DFT results

reaction Si₂H₆* + Cl* → SiH₃SiH₂* + HCl* on Mo(110) precovered with 5.3 Cl per nm², 1.12 nm² of surface per periodic cell | optB88-vdW//rev-vdW-DF2 (remark: not checked against measurements; an adsorbate has partly split; it may split as it lands; the layer rearranges into a higher form than its reference, and a lower one may exist; an adsorbed state may be short-lived) | reaction energy with each species adsorbed separately: 2.01 eV
a-InGaZnO₄ (low density, 5.24 g/cc), Zn atom (bonded to 3 O; to 4 O without the defect; 2.92 Å from the defect) at an O vacancy holding one H (charge +1; as H on metal; the missing O was bonded to 1 In and 2 Zn; nearest metals Zn at 1.8 Å, In at 2.2 Å, Zn at 2.9 Å, Ga at 3.1 Å and Ga at 3.2 Å) | r2SCAN (remark: not checked against measurements; a learned potential made the glass; without the cell's charged background, about 0.2 eV higher per unit of positive charge; with the core hole its sign may differ) | Zn 1s XPS binding energy shift (initial-state approximation) referenced to the mean of all Zn sites in the defect-free film: 1.10 eV | Zn 1s binding energy shift without final-state effects, relative to the same atom in the absence of the defect: 1.31 eV
amorphous Ga2O3, O atom (bonded to 3 Ga; 3.24 Å from the defect) at interstitial H (charge +1; as a hydroxyl; nearest metals Ga at 2.3 Å, Ga at 2.4 Å, Ga at 2.4 Å, Ga at 2.8 Å and Ga at 3.0 Å) | HSE06 on r²SCAN geometries (remark: such values missed their lab check; a learned potential made the glass) | NQCC C_Q for ¹⁷O: 6.12 MHz
Ir(111) with 3.9 F per nm² on its terrace, etch step *IrF + *F → IrF2(g) (the Ir is an adatom, and takes F from the terrace), 1.02 nm² cell | RPBE//r²SCAN+rVV10 (remark: not checked against measurements; the product is barely a minimum) | reaction energy with the adsorbed products as the final state: 0.66 eV
the gas-phase reaction Al(NMe2)2(OH) → Al(NMe2)(OH) + NMe2 | a collision-limit estimate on PBE0-D3(BJ) (remark: not checked against measurements) | common logarithm of an upper bound on the high-pressure-limit rate constant in s⁻¹ at 200 °C: -19.6 | common logarithm of an upper bound on the high-pressure-limit rate constant in s⁻¹ at 300 °C: -12.7 | common logarithm of an upper bound on the high-pressure-limit rate constant in s⁻¹ at 400 °C: -8.0
Li-Ru-Ga compound LiRuGa₂ [Fm3̄m] | r²SCAN + SOC + Boltzmann transport (remark: the same calculation in r2SCAN missed its lab check) | resistivity due to electron-phonon scattering at 295 K: 23.8 micro-ohm cm | resistivity due to electron-phonon scattering at 373 K: 30.3 micro-ohm cm | resistivity due to electron-phonon scattering at 673 K: 54.9 micro-ohm cm
gaseous CF2NO | ωB97M-V//ωB97X-D3(BJ) (remark: not checked against measurements; a ground state's spin is unsure; DFT may falsely share the charge between the ion's pieces) | adiabatic ionization energy (the cation is much stretched): 9.54 eV
gas-phase reaction ReCp(CO)2(PMe3) → ReCp(CO)(PMe3) + CO | PBE0-D3(BJ) | length of the Re-C bond to the dissociating ligand before dissociation: 1.888 Å | cumulative Wiberg-Mayer bond order of the leaving ligand to the remaining fragment: 1.27 | relaxed force constant of the breaking bond: 425 N/m | QTAIM charge of the leaving ligand in the reactant: -0.42 e | electronic dissociation energy to unrelaxed fragments: 372 kJ mol⁻¹
Al3Zr [Pm-3m], randomly placed Al atoms on Zr sites, 5.8 per 100 lattice sites, or 23% of the Zr sites | PBEsol | closest Zr···Zr contact: 3.95 Å | minimum Zr–Al nearest-neighbor distance: 2.81 Å | closest Al···Al contact: 2.76 Å
β-Si3N4(0001) with 6.0 NH2 and 6.0 NH per nm², etch step (*N)SiF3 + PF5(g) → *N(PF4) + SiF4(g) (PF5 breaking the last Si-N back bond; once the site has reacted with 2 HF; the site also has a dative bond), 1.50 nm² cell | ωB97M-V//r²SCAN+rVV10 (remark: not checked against measurements; other bonds change too; the reference surface relaxed to a lower form) | ΔE (separated reactants → separated products): -0.11 eV
amorphous indium gallium zinc oxide with an atomic ratio of In:Ga:Zn = 2:2:1, O atom (bonded to 1 In and 2 Ga at 1.85 to 2.11 Å) (the higher in coupling of 2 such), defect-free quenched configuration #5 | LAK on r²SCAN geometries (remark: such values missed their lab check; a learned potential made the glass) | NQCC C_Q for ¹⁷O: 5.68 MHz
amorphous indium gallium zinc oxide with an atomic ratio of In:Ga:Zn = 1:1:2, Zn atom (bonded to 3 O and 1 H; to 4 O without the defect; 1.72 Å from the defect) at interstitial H (charge -1; as H on metal; nearest metals Zn at 1.7 Å, Zn at 1.7 Å, Zn at 2.7 Å, In at 2.9 Å and Zn at 3.0 Å) | HSE06 on r²SCAN geometries (remark: such values missed their lab check; a learned potential made the glass; usually not the lowest form at this charge; the sign means little, as η is near 1) | electric quadrupole interaction constant C_Q(⁶⁷Zn): -16.5 MHz
Y+Ta co-substituted HfO₂ with the tetragonal P42/nmc structure (cation-site fractions: 6.25% Y, 6.25% Ta), zero pressure, one Hf₂₈Y₂Ta₂O₆₄ SQS | r²SCAN+rVV10 (remark: the tetragonal cell is distorted, and is tetragonal only on average) | average effective coordination number of O: 3.2 | mean bond length of oxygen atoms: 2.129 Å
reaction HI* + O* → OH* + I* on Ni/Si-terminated NiSi(010) (axes b < a < c) | harmonic transition-state theory on rev-vdW-DF2 (remark: this method missed its lab check on barriers; a lower minimum lies just before the saddle) | base-10 logarithm of the per-site forward rate constant in s⁻¹ at 200 °C and unit coverages: 11.6 | base-10 logarithm of the per-site forward rate constant in s⁻¹ at 300 °C and unit coverages: 11.7 | base-10 logarithm of the per-site forward rate constant in s⁻¹ at 400 °C and unit coverages: 11.8
bare RuAl (110) substrate, Mo atom (in Cl3MoO; bonded to O and 3 Cl, and to 2 Ru of the surface) of reacted MoOCl4 (split into Cl3MoO (on Al and Ru) and Cl (on Al and Ru)), adsorbate coverage of 1.00 per nm² | r²SCAN on r²SCAN+rVV10 geometries (remark: other products may be lower) | ground-state Bader charge of Mo: 1.61 e | Bader charge on Mo in the core-hole state, including the charge of the hole: 1.18 e | core-hole-induced increase in the adsorbate's Bader electron count (overestimates CT): 1.23
tin–osmium neutral-atom pair in isolation, vs. E_cm, classical scattering on the repulsive part of V(r), lowest state found | scalar-relativistic MP2 (remark: not checked against measurements) | momentum-transfer cross section at 100 eV: 5.57 Å²